{"compound": "the gas-phase dissociative ionization e⁻ + MoH2F → MoH2 + F⁺ + 2 e⁻", "method": "ωB97M-V//ωB97X-D3(BJ)", "remark": "not checked against measurements", "Eth (thermochemical, 0 K) [eV]": 22.67}